Calculated properties

Within r2SCAN meta-GGA, a neutral Y-on-Zn antisite in Y2Co2Zn (space group P4/mbm) (30-atom cell) is found to have a density of states within about 0.4 eV of the Fermi energy of 0.840 states/eV per atom.
Neutral Nb$_{\mathrm{Zr}}$ (next to 6 N) in Zr$_{4}$NbCN$_{4}$ (space group R$\bar{3}$m) (30-atom cell) was studied in r2SCAN meta-GGA, where its density of states within about 0.4 eV of the Fermi energy equals 0.272 states/eV per atom.
the Ti$_{4}$CrPd$_{3}$ (110) surface (space group P4/mmm) (4.1 Å film) was studied in PBEsol+SOC, where its magnetization M equals 0.14 μB/atom.
Within r2SCAN meta-GGA, the CaTl$_{3}$ (111) surface (space group Pm$\bar{3}$m) (5.5 Å film) is found to have a surface energy σ of 0.43 J m-2.